Calculated properties

Within rev-vdW-DF2, a bilayer of α-In2Se3-type Al2Te3 (fourfold side down) on α-In2Se3-type Al2Te3 (fourfold side up) sliding from AcBbA BaAcB to AcBbA CbBaC stacking (stacking sequence read from the bottom up, capital letters denote anions) (remark: not checked against measurements) is found to have a lattice constant (fixed at the monolayer value) of 4.094 angstrom. parallel-aligned 2L GaSe under interlayer sliding from AbbA-BccB to AbbA-CaaC stacking (2 GPa out-of-plane compression, bottom-to-top site notation, anions capitalized) was studied in r2SCAN+rVV10 (remark: not checked against measurements), where its lattice constant (fixed at the monolayer value) equals 3.751 angstrom, its change in the electrostatic potential offset (upper vacuum plateau minus lower) equals 65.7 mV, its 2D ferroelectric polarization (half the magnitude of the out-of-plane dipole change per area on switching) equals 0.291 pC/m, its barrier to relative in-plane translation of the layers equals 30.52 meV per unit cell, its sliding energy barrier per unit area equals 2.505 meV/Å^2 and its monolayer (1L) 2D stiffness C11 equals 84.3 N/m. a SnSSe (Se-Sn-S from the bottom) on ZrS2 bilayer sliding from AbC AcB to AbC BaC stacking (atomic planes listed from the bottom, A/B/C for anions, layers strained to share one in-plane unit cell) was studied in r2SCAN+rVV10 (remark: not checked against measurements), where its lattice const. equals 3.706 angstrom, its in-plane strain εxx = εyy of the ZrS2 layer equals 0.79 %, its biaxial strain in the SnSSe layer (Se-Sn-S from the bottom) equals -0.81 %, its size of the electrostatic potential jump across an isolated SnSSe layer strained to this lattice equals 0.303 V, its change in the electrostatic potential offset (upper vacuum plateau minus lower) equals -49.3 mV and its 2D ferroelectric polarization (half the magnitude of the out-of-plane dipole change per area on switching) equals 0.218 pC/m. Within DFT (LDA), bilayer Ga2Te3 in the α-In2Se3 structure, fourfold sides facing inward, on the sliding path from AcBbA BcCaB to AcBbA CaAbC stacking (stacking sequence read from the bottom up, capital letters denote anions) (remark: not checked against measurements; a layer's own planes slip at some shifts, so it may keep its form only by symmetry) is found to have a lattice constant (fixed at the monolayer value) of 4.038 angstrom.